compound	space group	theory	result
monoclinic In2Nb3Cl9	C2/m	DFT (r2SCAN)	C11 17.5 GPa; C12 13.6 GPa; C13 5.5 GPa; C22 19.1 GPa; C23 8.2 GPa; C33 27.7 GPa
monoclinic RaZr(PO4)2	C2/m	DFT (r2SCAN)	electron effective mass m_n* (density of states) 2.2 m₀; CB effective density of states at 300 K 8.3e+19 cm⁻³; energy separation to the next conduction band 0.33 eV; hole effective mass 3.3 m₀; hole DOS mass m_dh 5.5 m₀; 300 K effective density of valence-band states N_V 3.2e+20 cm⁻³
monoclinic K6IBr5	C2/m	r2SCAN+rVV10	nearest-neighbour bond length d(K–Br) 3.21 angstrom; nearest-neighbour bond length d(K–I) 3.41 angstrom
monoclinic KHgPdF6	C2	DFT (r2SCAN)	electron effective mass m_n* (density of states) 10 m₀; CB effective density of states at 300 K 8.4e+20 cm⁻³; CB1–CB2 separation within the CBM spin channel 0.96 eV; energy distance to the bottom of the conduction band of opposite spin 0.32 eV; hole effective mass 32 m₀; hole DOS mass m_dh 18 m₀